DFT results

AgMn3(BO3)4 [R32] by r²SCAN+U → μ0M 0.61 T, DOS spin polarization at EF 100 %
orthorhombic Na₃Sr₇Pt₂ [Cmmm] by DFT (r2SCAN) → volume 44.4 Å³ per atom
Ag3MnI2F6 [C2/m] by r²SCAN+U → DOS at the Fermi level 0.38 per eV per atom
Ba3YMo2O9 [Cm] by r²SCAN+U → largest magnetic moment from the spin density integrated over an atomic sphere 1.01 μ_B